Calculated properties

With GGA-PBE, we obtain for KBi4O6I (space group P6/mmm, no. 191) an average volume per atom of 27 Å³/atom. With SevenNet-l3i5 (machine-learned potential), we obtain for intermetallic Pt12PdAu2 (space group C2/m, no. 12) an average volume per atom of 16 Å³/atom. With HSE06@PBE, we obtain for the (11-20) surface plane of CuPt-ordered GaAlAs2 (6.0 Å thick) a CBM depth below vacuum of 4.7 eV. With rev-vdW-DF2, we obtain for ZnSiTe3 (space group R3m, no. 160) a N(E) within ~0.2 eV of EF of 0.496 states/eV per atom. With LDA, we obtain for a neutral In-on-Ga antisite (site 1 of 4) in InGaN2 (space group P3m1) (48-atom cell) an average outward breathing displacement of the defect's nearest neighbours of 0.156 Å and a maximum host-atom displacement of 0.164 Å. With PET-MAD-S 1.6 (machine-learned potential), we obtain for Mg2SnSiN4 (space group I-4, no. 82) a ΔEf of -0.9 eV atom⁻¹. Calculations on a sheet of PbGeO2 (space group Pc) (1 layer) with LDA yield a ΔEf of -1.3 eV atom⁻¹. With WC, we obtain for the (100) surface plane of WMoSi4 (tungsten molybdenum silicide) (space group C2/m, no. 12) (11.8 Å thick) (remark: doubtful: it includes the strain energy of another functional's geometry) a γ_surf of 2.6 J/m^2.